Cu₅In (Cmmm, no. 65), (100) surface plane, 3.8 Å thick film
functional: r2SCAN
calculated band gap E_g: 0.00 eV